bare Mo(110) surface relative to amorphous SiO2 with 4.1 OH nm⁻², initial uptake of MoO2Cl2 after the inhibitor benzotriazole (100 Pa; a full layer wherever it stays), precursor gas at 10 Pa
functional: transition-state theory on optB88-vdW//r²SCAN+rVV10 (no better than guessing on published processes)
remark: r2SCAN+rVV10 missed its lab check on sticking probabilities; first steps on ideal surfaces, not a film's selectivity; one patch of a glass that a learned potential made; the slab has a lower form; this approach missed its lab check on selectivity; uptake on Mo(110) may be too high; uptake on SiO2 may be too low
orders of magnitude by which uptake on Mo(110) is faster than on SiO2 at 250 °C: 6.1
orders of magnitude by which uptake on Mo(110) is faster than on SiO2 at 400 °C: 5.7

H3O⁺-assisted cleavage of the Si–N bond of Si(OH)3-NHSiH3 (a Si3N4 model cluster) by H3PO4 in water, associative route in 1 M pre-associated etchant with 3 extra explicit solvent waters
functional: ωB97M-V/SMD//B3LYP-D4
remark: this method missed its lab check
electronic energy of the entrance-channel complex relative to the separated-reactant asymptote: -59.1 kJ mol⁻¹
ΔE‡_el (separated reactants → TS1, Si-O bond formation): -40.8 kJ mol⁻¹
electronic energy of the adduct intermediate relative to the separated reactants: -85.5 kJ mol⁻¹
ΔE_elec of the Si–N bond-breaking transition state TS2 vs. separated reactants: -56.1 kJ mol⁻¹
ΔE_elec of the product complex vs. separated reactants: -115.5 kJ mol⁻¹